RbNb5O13 (Pbcm); DFT-r2SCAN; bulk modulus 103 GPa
Sc2NF (P63/mmc); DFT-r2SCAN; bulk modulus 113 GPa
magnesium platinum vanadium oxide (Mg7PtV16O48) (P-1, #2); DFT-r2SCAN; bulk modulus 53 GPa
NaNb4In intermetallic (P4/nmm, #129); r²SCAN+rVV10; bulk modulus 58 GPa